First-principles data

r²SCAN run on SrCaAg2AsP in P3m1, 1 + 1 superlattice finished: mass density = 5.444 g cm⁻³, mean nearest-neighbour (NN) spacing = 2.781 Å, cell parameter a = 4.434 Å, lattice constant c = 8.049 Å, average distance d_avg from As to the 3 nearest atoms = 2.562 Å, average distance d_avg from P to the 3 nearest atoms = 2.561 Å
r²SCAN run on ordered Cs0.5Rb0.5AgCdSe2 in P-4m2, tetragonal, (2,2) superlattice finished: harmonic average of the effective mass of holes over crystal directions = 0.854 m0
r²SCAN run on B1 CdO finished: cell parameter a = 4.706 Å, mass density = 8.184 g cm⁻³, mean nearest-neighbour (NN) spacing = 2.353 Å, average distance d_avg from Cd to the 6 nearest atoms = 2.353 Å [experiment: a = 4.69 Å (sodium chloride structure, 298 K), density 8.15 g/cm³ (rock-salt)]
revTPSS run on ZrNi2Ge2 in I4/mmm finished: DOS within ~0.4 eV of EF = 0.645 states/eV per atom